First-principles data

diffusion of P along the Σ9 (221)[1-10] symmetric tilt grain boundary of fcc Cu; r²SCAN (remark: this method missed its lab check); energy change on segregation from the lowest-energy site in bulk Cu (negative if energetically favourable): -0.60 eV